According to DFT (r2SCAN), NPd₂Zr₄ (Fd3̄m, #227) has a modulus of elasticity in shear of 61.1 GPa, a Young's modulus of 163 GPa, a Poisson's coefficient ν of 0.33, a mass per unit volume of 8.08 g cm⁻³, a bulk modulus −V(∂P/∂V) of 164 GPa and a universal elastic anisotropy index of 0.07.
According to DFT (r2SCAN), Ge₂Ni₅ (C2/c, #15) has a DOS at the Fermi level of 0.65 per eV per atom.
According to DFT (r2SCAN), Ag₄O₄Si (P4₂/n, #86) has a B/G of 5.92, a longitudinal speed of sound of 3.63 km/s, a transverse sound velocity of 1.35 km/s, a mean sound speed of 1.53 km/s, a T_D of 187 K and a theoretical minimum κ_L of 0.59 W/mK.
According to DFT (r2SCAN), AuIn₄Ni₂ (R3̄m, #166) has a bulk modulus B_0 of 92 GPa.
At the r2SCAN+U level, Tl3MgNi2F9 (P-3m1) shows an average Bader volume of Tl of 23.3 Å3, an average Bader volume of Mg of 4.6 Å3, an average Bader volume of Ni of 8.8 Å3 and an average Bader volume of F of 12.5 Å3.
At the r2SCAN+rVV10 level, CdH₁₀C₈O₁₂ (P1̄, #2) shows an average Bader volume of Cd of 14.5 Å3, an average Bader volume of H of 1.5 Å3, an average Bader volume of C of 7.3 Å3 and an average Bader volume of O of 16.7 Å3.
According to DFT (r2SCAN), AuFeO (Cm, #8) has a volume magnetization μ_0M of 0.53 T and a spin polarization at E_F of -12 %.
At the r2SCAN+rVV10 level, CsAuPaTe3 (Cmcm) shows a mean energy of the filled protactinium 5f states measured from the valence band edge of -0.70 eV, a Te 5s orbital occupancy per atom of 1.7, a mean energy of the filled tellurium 5s states measured from the valence band edge of -11.35 eV, a Te 5p orbital occupancy per atom of 4.5 and a mean energy of the filled tellurium 5p states measured from the valence band edge of -2.75 eV.
At the DFT (r2SCAN) level, Nb4AuC2Sb (P-6m2) (remark: metallic, and in good metals electrons carry most of the heat) shows a B/G of 2.16, a longitudinal speed of sound of 5.62 km/s, a transverse sound velocity of 3.01 km/s, a mean sound speed of 3.36 km/s, a T_D of 401 K and a theoretical minimum κ_L of 1.0 W/mK.
At the DFT (r2SCAN) level, MoPdPt₆ (P4/mmm, #123) shows an average Bader charge of Mo of 1.33 e, an average Bader charge of Pd of 0.10 e and an average Bader charge of Pt of -0.24 e.
At the DFT (r2SCAN) level, AlN₂Sc (Pmc2₁, #26) shows an average Bader volume of Sc of 9.5 Å3, an average Bader volume of Al of 4.0 Å3 and an average Bader volume of N of 17.5 Å3.
At the hybrid DFT (HSE06) level, Br₆I₂PdRb (P1, #1) shows a theoretical bandgap of 1.07 eV.